ScCu4Zn (F-43m) by r²SCAN → net moment 0.0 μB per atom
W8Sb16O47S (P1) by HSEsol → net moment 0.0 μB per atom